amorphous LaAlO3, reaction La-O + CH3OH → La-OCH3 + H-O of one molecule with one La-O bond, at one 2.33 Å bond picked as typical, with the attacked La bonded to 7 O, and the leaving O to 1 Al and 2 La at angles of 98° and 131° to the bond | PBE0-D3(BJ) on r²SCAN+rVV10 geometries (remark: the same calculation in r2SCAN+rVV10 missed its lab check on reaction energies; a learned potential made the glass; other bonds change too; the search is unsure in glasses with a metal; the attacked bond doesn't fully break; includes a lasting rearrangement of the glass) | reaction energy (from the free gas and the empty glass, negative if favourable) 1.04 eV
OH-terminated amorphous InGaZnO₄ (6.9 OH nm⁻²), Cl atom (in BClHO; bonded to B; accepting an H bond from O) of the adsorbed product of the step O-BCl2* + H2O → O-BCl(OH)* + HCl (earlier: BCl3 binds at O-H and loses Cl as HCl), 0.86 nm⁻² coverage | PBEsol ΔSCF on r²SCAN+rVV10 geometries (remark: not checked against measurements; one small patch, and a learned potential made the glass; the surface is metastable, as it has a lower form; the product may have lower forms) | core-level Cl 2p3/2 binding-energy shift (relative to Cl bonded to B in gaseous BCl3) -2.60 eV
YF3(010), ligand transfer F* + Si(CH3)4 → CH3* + SiF(CH3)3, which hands CH3 to a top Y atom (originally bonded to 8 F), 1.66 nm² cell | HSE06-D3(BJ)//r²SCAN+rVV10 (remark: r2SCAN+rVV10 missed its lab check on barriers) | activation barrier (from the adsorbed state) 2.29 eV | transition-state energy (relative to the separated reactants) 1.80 eV | reverse barrier (from the adsorbed products) 1.30 eV | overall barrier (largest rise from any state to a later one, desorption included) 2.29 eV
adsorbate-free AlN(101̄0), reaction SiH3(NiPr2) → SiH3* + NiPr2* (dissociative adsorption), 0.93 nm² slab cell | r²SCAN+rVV10 | length of the new Si-N bond in the product 1.66 Å | length of the new N-Al bond in the product 2.06 Å
monoclinic HfO₂ (P2₁/c), Sn–Ca defect pair (SnHf–CaHf), charge state -1, total spin 1/2, approximate point group C1 | r²SCAN on HSE06 geometries (remark: this charge is never the stable one) | net spin on all the Ca atoms 0.01 electrons | net spin on all the Hf atoms -0.02 electrons | net spin on all the O atoms 1.01 electrons | net spin on all the Sn atoms -0.01 electrons
SiH3SiHSiH3 adsorbed on Si-terminated PtSi(011) (axes b < a < c) precovered with 3.8 CH2CHCH2 per nm², simulation cell of 1.58 nm² in the surface plane | RPBE//rev-vdW-DF2 (remark: the same calculation in rev-vdW-DF2 missed its lab check on clean surfaces) | formation energy (against SiH4(g) and H2(g)) 0.79 eV | change in adsorption energy from the clean surface (positive if weaker) 1.15 eV
reaction Rh(CH2CHCHCH2)(Cp)* → Rh(Cp)* + CH2CHCHCH2* on Rh(111) precovered with 1.9 (Cp) per nm², simulation cell of 1.57 nm² in the surface plane | rev-vdW-DF2 (remark: this method missed its lab check on clean surfaces' barriers; the barrier may be too high, as the path starts above the reactants' lowest state; DFT didn't follow the whole path; the clean surface's value is doubtful; it binds differently on the clean surface) | energy of the transition state less that on the clean surface, both relative to the gas 1.79 eV
Ni(tmeda)Cl₂ + F → Ni(CH₃N(CH₃)CH₂CHN(CH₃)CH₃)Cl₂ + HF (gas-phase abstraction), tmeda: tetramethylethylenediamine | PBE0-D3(BJ)//ωB97X-D3(BJ) (remark: the same calculation in ωB97M-V missed its lab check on transition metals' reaction enthalpies; spin-contaminated) | reaction enthalpy at 298 K -200.2 kJ/mol
Al1 Ti1 (P4/mmm), bromine trapped by the titanium vacancy, bromine with 4 Ti and 8 Al in its coordination shell | r²SCAN (remark: not checked against measurements; run without spin, though r2SCAN would give the crystal moments) | binding energy of interstitial Br to the vacancy (positive if they attract, without zero-point energy) 3.69 eV | binding energy of interstitial Br to the vacancy (positive if they attract, with zero-point energy) 3.71 eV
bilayer of GaSe-type In2SSe (S-In-In-Se from the bottom) with its upper layer shifted 7/12 of the cell's long diagonal from AbbA AbbA stacking, sites lettered from the bottom, anions in capitals, AbbA BccB is at 1/3 | r²SCAN+rVV10 (remark: not checked against measurements) | energy relative to AbbA BccB stacking 11.57 meV per unit cell | interlayer spacing between the facing atomic planes 3.154 Å | electrostatic potential step (vacuum above minus below) 314.0 mV
Mo1 Si2 (I4/mmm), Ir diffusion via vacancies, on the Mo sublattice, in a pair with one Mo vacancy | r²SCAN | Bader charge of Ir (in the lowest state) -1.39 e | magnetic moment of Ir (in the lowest state) 0 μB | relaxation volume (in the lowest state) -4.1 Å³ | shortest Ir-Si distance (in the lowest state) 2.61 Å | shortest Ir-Mo distance (in the lowest state) 3.16 Å
an O vacancy near the interface of amorphous La2O3 on amorphous HfO2, 2.3 Å into the amorphous La2O3 from interface 1, total charge +1, reaction: H in the O vacancy → the vacancy + H on a nearby anion | HISS (remark: one path at one site in one model; may include a change elsewhere in the stack; not checked against measurements) | forward barrier 2.18 eV | reverse barrier 0.35 eV | reaction energy (final less initial state) 1.83 eV
amorphous W₃₆Si₁₄N₅₀ with one W atom replaced by P, mean value over the sites sampled | r²SCAN (remark: not checked against measurements; a learned potential made the glass; some hops don't start from their lowest state; only 2 sites gave a value; sites were chosen for an easy hop of the host's atom) | binding energy to a neighbouring W vacancy (positive if they attract) 0.91 eV | activation energy of the vacancy hop relative to W's own (barrier difference less binding) -1.23 eV
the reaction Ni(EtCp)2* → Ni(cyclo[C(CHCH3)CHCHCHCH])(EtCp)* + H* on Ni/Si-terminated NiSi(111) precovered with 3.9 I per nm², 1.54 nm² cell | rev-vdW-DF2 (remark: this method missed its lab check on clean surfaces' barriers; the layer rearranges into a higher form than its reference, and a lower one may exist; any barrier to entering the layer is left out) | energy of the transition state relative to the gas-phase reactant -0.82 eV
θ-Al₂O₃, substitutional N on the O site (NO), 4-coordinate O site, mean O–Al bond length 1.93 Å, spin-only moments 1 μB (charge 0) and 0 μB (charge -1), charge 0 in a higher-lying local minimum | HSE06 | transition level above valence band (0/-1) 1.91 eV | transition level below conduction band (0/-1) 4.66 eV
regular Ge-Ge bond with added NH near the interface of nitrided GeO2 on Ge(001), depth in Ge = 1.1 Å, relative to interface 2 | TASK (remark: one site in one model; one charge is only metastable; a lower structure may be missing; the defect moves or rebonds away from this site; its rebonding leaves an atom further out short of a bond; the same calculation in HSE06 missed its lab check) | transition level above valence band of Ge (+2/0) -0.66 eV